CH3CHI adsorbed on Ru(0001) precovered with 11.8 F per nm², 1.02 nm² cell | rev-vdW-DF2 | shortest bond from adsorbate C to surface Ru 2.15 Å | shortest bond from adsorbate I to surface Ru 2.76 Å | C-H bond length within the adsorbate 1.10 Å | C-C bond length within the adsorbate 1.51 Å | C-I bond length within the adsorbate 2.21 Å